ZrDy$_{2}$N$_{3}$ (P-3m1) by r²SCAN -> volumetric mass density 9.35 g cm⁻³, energy relative to competing phases 4 meV atom⁻¹, N(E$_{F}$) 0.18 per eV per atom